Simulation summary

Within optB88-vdW, antiperovskite AuCa3N is found to have a density of electronic states g(E) within roughly 0.2 eV on either side of the Fermi level of 0.512 states/eV per atom.